Computed values

## α-cristobalite SiO2(101) with 4.9 single silanols per nm², band of the Si-O stretch of OH bonded to Si (mixed with the bend of OH bonded to Si; motion of the slab's own bonds; 3 modes per cell) at the reacting site before the step Hf-O-H* + HfCl4 → Hf-O-HfCl3* + HCl (earlier: HfCl4 binds at O-H and loses Cl as HCl, then H2O replaces the grafted group's Cl with OH, releasing HCl (three times)), 1.6 nm² cell
DFT (PBEsol) results
mean length of the stretching bonds: 1.628 Å

## (0001) surface of ruthenium carrying 1.0 O per nm² on the terrace, etch step *RuO3 + *O → RuO4(g) (the Ru is an adatom, and takes O from the terrace), surface area of 1.01 nm² per cell
rev-vdW-DF2//r2SCAN+rVV10 results
remark: not checked against measurements
reaction energy (to the separated products): 5.43 eV
reaction energy (to the adsorbed products, before desorption): 0.88 eV
desorption energy of the gaseous product: 4.55 eV

## amorphous TiO2 with 4.1 OH per nm², H2O adsorbed on a full inhibitor layer of (dimethylamino)trimethylsilane (bound by SiMe3(NMe2) + H* → SiC3H9* + C2H7N; 3.4 per nm²), 1.46 nm² cell, gas at 10 Pa
transition-state theory on ωB97M-V//r2SCAN+rVV10 results
remark: r2SCAN+rVV10 missed its lab check on layers' densities and losses; one patch of a glass that a learned potential made
log10 of the equilibrium fractional coverage by the intact molecule, ignoring reactions (250 °C): -7.3

## clean GaAs(110), Si atom (bonded to N and 3 C) of intact adsorbed SiMe3(NMe2), adsorbed at an areal density of 0.74/nm²
HSE06 ΔSCF on r2SCAN+rVV10 geometries results
remark: its lab check passed, but had no case like this
core-level Si 2p3/2 binding energy (from the vacuum level of the adsorbate-free surface, calibrated to one measured line): 106.27 eV

## bixbyite In₂O₃ in Ia3̄, cubic, O-Sn pair (Oᵢ–Sn_In), charge +1, on the In site with 6 O at 2.13 to 2.23 Å, atom: O with 1 O at 1.49 Å, 1 Sn at 2.02 Å and 1 In at 2.22 Å, part of the defect
r2SCAN ΔSCF results
remark: such values missed their lab check
core-level O 1s binding-energy shift (relative to the perfect crystal): 2.48 eV
initial-state part of the O 1s shift (relative to the perfect crystal): 1.98 eV
final-state (screening) part of the O 1s shift (relative to the perfect crystal): 0.50 eV

## W (110), bare, reaction Mo(C6H6)2 → C12H11Mo* + H* (by C-H scission) at a full inhibitor layer of aniline (bound by aniline → C6H6N* + ½ H2; 2.0 per nm²), less one molecule per cell,, A = 1.48 nm² per cell
r2SCAN+rVV10 results
remark: an unconfirmed saddle
reacting C-H distance at the transition state: 1.46 Å
reacting H-W distance at the transition state: 1.82 Å
reacting C-W distance at the transition state: 2.16 Å

## bare amorphous InGaZnO4, Al atom (in CH3AlCl; bonded to C and Cl, and to 2 O of the surface) of reacted AlMe2Cl (split into CH3AlCl (on O) and CH3 (on O)), coverage 0.86 per nm²
HSE06 ΔSCF on r2SCAN+rVV10 geometries results
remark: not checked against measurements; one small patch, and a learned potential made the glass; other products may be lower
core-level Al 2p3/2 binding-energy shift (relative to Al bonded to 2 C and Cl in gaseous AlMe2Cl): -0.67 eV

## SiClCH3 adsorbed on Mo(110)
rev-vdW-DF2 results
remark: this method missed its lab check; some starts fell apart, so it may be short-lived
formation energy (against CH4(g), SiH4(g), HCl(g) and H2(g)): -1.84 eV

## 6-atom Co nucleus on a Cu(111) substrate, no reaction with the surface
RPBE results
remark: the same calculation in r2SCAN+rVV10 missed its lab check
energy of the heaped or upright form less the flat-lying form: -0.02 eV

## wurtzite ZnO with 16.7% Mg on the cation sublattice, (0001) monodomain film, in-plane biaxial strain -3%, a single quasi-random Zn₄₀Mg₈O₄₈ configuration
r2SCAN+rVV10 results
remark: not checked against measurements
piezoelectric constant e33: 1.01 C/m²
piezoelectric constant e31: -0.82 C/m²
piezoelectric constant e15: -0.65 C/m²
piezoelectric constant e31,f of a clamped film: -1.27 C/m²

## the gas-phase abstraction SiH3N(CH3)2 + H → SiH2N(CH3)2 + H2
PW6B95-D3(BJ)//ωB97X-D3(BJ) results
reaction enthalpy at 298 K: -66.8 kJ/mol

## bare tetragonal SrTiO3(001), TiO2-ended, etch step *TiF2 + HF(g) → *TiF2-F + H (on 1 O) (HF splitting its H-F bond; once the site has reacted with 2 HF), 1.21 nm² cell
ωB97M-V//r2SCAN+rVV10 results
remark: not checked against measurements; the reference surface relaxed to a lower form
adsorption energy before reaction (negative if bound): -0.46 eV

## a-HfO₂ (6.7 F/nm²), band of the antisymmetric Hf-F stretch of F bonded to two Hf (mixed with the skeletal bend at Hf bonded to five F and O; one mode per cell), in-plane cell area of 1.2 nm²
DFT (PBEsol) results
remark: not checked against measurements; one small patch, and a learned potential made the glass; rough, from few k-points
infrared intensity (per cell, summed over both in-plane directions): 8.0 km/mol

## amorphous oxide with a metal composition of In:Ga:Zn = 2:1:2, Zn atom (bonded to 4 O; 2.32 Å from the defect) at interstitial H (charge -1; as a hydroxyl; nearest metals Zn at 2.3 Å, In at 2.5 Å, Zn at 2.5 Å, In at 2.6 Å and Ga at 2.7 Å)
DFT (r2SCAN) results
remark: such values missed their lab check; a learned potential made the glass; it may ionize in a larger cell; metals trap two of the electrons, and in HSE06 such forms are almost never as stable as charge +1; includes a lasting rearrangement of the glass
quadrupole coupling C_Q of ⁶⁷Zn: 22.5 MHz
field-gradient asymmetry η: 0.78

## tetragonal P4mm BaTiO₃(001) ferroelectric capacitor with Pt(001) electrodes under short-circuit boundary conditions, 13 cation planes thick, ending in BaO, fcc Pt strained to fit the film, abrupt single-domain model
r2SCAN+rVV10 results
remark: not checked against measurements
out-of-plane zero-field polarization of the structure in the film's middle: 39.1 μC/cm²
electric displacement field in the film's middle: 40.0 μC/cm²
out-of-plane strain in the film's middle (relative to the bulk at the same in-plane lattice): 0.5 %
mean out-of-plane polar cation-anion offset in the bulk: 0.14 Å

## amorphous Si3N4 with 4.3 NH2 and 4.3 NH per nm², reaction [CH3O3S]* + HfCl4 → Cl* + [CH3O3S]HfCl3 at a full inhibitor layer of methanesulfonic acid (bound by MeSO3H + NH2* → CH3SO3* + NH3; 3.4 per nm²), 1.16 nm² cell, gas at 10 Pa
transition-state theory on rev-vdW-DF2//r2SCAN+rVV10 results
remark: not checked against measurements; from a constrained structure, not a true saddle; its edge-sharing tetrahedra may be unusually reactive; one patch of a glass that a learned potential made; the slab has a lower form; with estimated vibrations
log10 of the net rate per site in s⁻¹, ignoring competing reactions (150 °C): -10.3
log10 of the net rate per site in s⁻¹, ignoring competing reactions (250 °C): -8.3
log10 of the net rate per site in s⁻¹, ignoring competing reactions (350 °C): -7.0